First-principles data

## Hf₂TiSe₆ (No. 162), atomically thin sheet, 1L
MS1 results
electron affinity: 5.09 eV

## Sn₂PtS₅Se, neutral vacant Sn site (next to 5 S and 1 Se) in a sheet, 27-atom supercell
HSE12 results
remark: doubtful
electron affinity: 5.34 eV

## vanadium(III) chloride (No. 162), atomically thin sheet, 1L
HSE06+D3 results
electron affinity: 5.24 eV

## Ruddlesden-Popper Sr2TiO4 (I4/mmm), (100) surface, 9.7 Å film
DFT-LDA results
electron affinity: 2.51 eV

## copper antimony disulfide (No. 15), (110) surface plane, 9.8 Å thick
GGA-PBEsol results
electron affinity: 4.56 eV
observed: CuSbS2 (phase not stated): electron affinity = 3.43 eV (measured ionisation energy minus 300 K indirect gap, XPS and optical absorption)

## InAl₂B₂As₅ (No. 8), (010) surface plane, 3.8 Å thick
HISS results
electron affinity: 3.86 eV

## strontium molybdate (No. 63), (100) surface plane, 3.8 Å thick
HSE06 hybrid DFT results
electron affinity: 2.30 eV

## RbBi₂Br₇ (No. 2), (110) surface plane, 12.7 Å thick
DFT-LDA results
electron affinity: 3.42 eV

## Mn₂CuAs₂O₈ (No. 2), (001) surface plane, 12.3 Å thick
r2SCAN meta-GGA results
electron affinity: 5.68 eV

## ordered HgSe₀.₅Te₀.₅ (No. 115), (100) surface plane, 11.2 Å thick
HSE06 hybrid DFT results
electron affinity: 4.51 eV

## Li4BaAs2 (R-3m), (11-20) surface, 11.1 Å film
GGA-PBEsol results
electron affinity: 2.86 eV

## B₃N₂P (No. 119), (100) surface plane, 6.9 Å thick
r2SCAN+D3(BJ)-ATM results
electron affinity: 4.40 eV

## ramsdellite-type titania, (100) surface plane, 14.1 Å thick
OFR2 results
electron affinity: 4.98 eV
observed: TiO2 (rutile, P42/mnm): electron affinity = 3.9 eV (approximate)

## Sr₂ZnO₃ (No. 15), (001) surface plane, 11.8 Å thick
optB88-vdW results
electron affinity: 2.63 eV

## In₃Ga₂As₄Sb (No. 8), (010) surface plane, 6.4 Å thick
HSE06 hybrid DFT results
electron affinity: 4.38 eV

## Ba3In2Bi4, (010) film, about 7 Å thick (on the ordered crystal's own axes)
GGA-PBEsol results
electron affinity: 3.18 eV

## plutonium triiodide (No. 63), atomically thin sheet, 1L
MVS results
electron affinity: 4.44 eV

## Ga₃AlP₃Sb (No. 160), (11-20) surface plane, 6.0 Å thick
r2SCAN meta-GGA results
electron affinity: 4.86 eV

## Rb₂LiRhBr₆ (No. 164), (10-10) surface plane, 12.6 Å thick
r2SCAN meta-GGA results
electron affinity: 3.74 eV

## CdBiS₂Cl (No. 12), (010) surface plane, 7.9 Å thick
HSE06 hybrid DFT results
electron affinity: 3.83 eV

## LiO (P-6m2), (11-20) surface, 6.2 Å film
GGA-PBEsol results
electron affinity: 2.15 eV

## In₄AlAs₃Sb₂ (No. 8), (010) surface plane, 8.7 Å thick
HSE12 results
electron affinity: 3.63 eV

## Ca₂AsI (No. 166), (11-20) surface plane, 10.8 Å thick
TASK results
electron affinity: 1.34 eV

## Sb₄S₂SeTe₃ (No. 8), atomically thin sheet, 1L
sX-LDA results
remark: doubtful
electron affinity: 5.38 eV

## Ga₅P₂As₂Sb (No. 5), (100) surface plane, 17.9 Å thick
r2SCAN meta-GGA results
electron affinity: 3.58 eV

## MnCr₂O₈, atomically thin sheet
HSE12 results
electron affinity: 6.86 eV

## YScCS (R3m), (11-20) surface, 8.9 Å film
EV93 results
electron affinity: 2.71 eV

## Ba₂GaSnAs (No. 11), (010) surface plane, 6.9 Å thick
HSE12 results
electron affinity: 3.29 eV

## AuAsTe4 (C2/m), (010) surface, 6.3 Å film
MGGAC results
electron affinity: 5.15 eV

## InCdTiCl₆ (No. 149), (11-20) surface plane, 6.6 Å thick
HSE06 hybrid DFT results
electron affinity: 3.45 eV

## Hf₄TiSSe₉ (No. 8), atomically thin sheet, 2-layer stack
DFT-LDA results
electron affinity: 5.56 eV

## HgPtCl₆ (No. 12), atomically thin sheet, 3-layer stack
HSE06+D3 results
electron affinity: 5.13 eV